{"compound": "compacted amorphous SiO2", "system": "one H2O molecule", "method": "transition-state theory on r²SCAN+rVV10", "remark": "not checked against measurements; the glass is a bond-switching model; uncertain by an order of magnitude or more; a real film may be far more permeable; in some cells a lower path may be missing", "log10 of the permeability in mol/(m s Pa) (dilute gas, 200 °C, median over 5 cells)": -23.4, "log10 of the permeability in mol/(m s Pa) (dilute gas, 400 °C, median over 5 cells)": -21.0, "log10 of the permeability in mol/(m s Pa) (dilute gas, 900 °C, median over 5 cells)": -18.4}